Simulation summary

When MoCoP (space group No. 62) is calculated with r²SCAN, the formation energy is -0.56 eV/atom. When Li2SiP2 (space group No. 122) is calculated with r²SCAN+rVV10, the formation energy is -0.60 eV/atom. We ran LDA on CsMgBr3 (space group No. 194) and found that its formation energy is -1.70 eV/atom. We ran GGA-PBE on Ac2MgTl (space group No. 225) and found that its formation energy is -0.23 eV/atom. When Ca2AgCl5 (space group No. 8) is calculated with r²SCAN+rVV10, the formation energy is -2.23 eV/atom. We ran r²SCAN on CsRbAu2H4 (space group No. 166) and found that its formation energy is -0.28 eV/atom. We ran GGA-PBE on CsNa2Bi (space group No. 166) and found that its formation energy is -0.37 eV/atom. We ran GGA-PBE on Heusler CeCu2In and found that its formation energy is -0.25 eV/atom. When Mg2Rh (space group No. 62) is calculated with r²SCAN, the formation energy is -0.40 eV/atom. We ran GGA-PBEsol on NaCa2Cu6Ge6 (space group No. 139) and found that its formation energy is -0.29 eV/atom. We ran r²SCAN on Li3MgPd2Si2 (space group No. 160) and found that its formation energy is -0.53 eV/atom. When MgSbS2Br (space group No. 12) is calculated with rev-vdW-DF2, the formation energy is -0.96 eV/atom. When PbBeSiO4 (space group Cc) is calculated with r²SCAN, the formation energy is -2.55 eV/atom. We ran HSE on Ba2HfPoO6 (space group No. 225) and found that its formation energy is -2.57 eV/atom. We ran GGA-PBE on CaSc2CuC4 (space group No. 71) and found that its formation energy is -0.13 eV/atom. When TlCuO (space group No. 119) is calculated with r²SCAN, the formation energy is -0.58 eV/atom. When CaHgOBr2 (space group No. 14) is calculated with r²SCAN+rVV10, the formation energy is -1.63 eV/atom. When CrSeI (space group No. 51) is calculated with r²SCAN, the formation energy is -0.64 eV/atom. We ran vdW-DF-cx on BiClF2 (space group No. 160) and found that its formation energy is -1.98 eV/atom. When Ca2RhH5 (space group No. 123) is calculated with r²SCAN, the formation energy is -0.58 eV/atom. When KAsO2 (space group No. 40) is calculated with HSE, the formation energy is -1.49 eV/atom. We ran r²SCAN+rVV10 on BaTa2S4 (space group P212121) and found that its formation energy is -1.64 eV/atom. When MgScO(BO3) (space group P21/m) is calculated with r²SCAN, the formation energy is -3.18 eV/atom. We ran r²SCAN on LaAlNb2O8 (space group No. 164) and found that its formation energy is -3.09 eV/atom.